Simulation summary

cubic N2O4 (Im-3)
functional: hybrid DFT (HSE06)
calculated least direct gap: 4.41 eV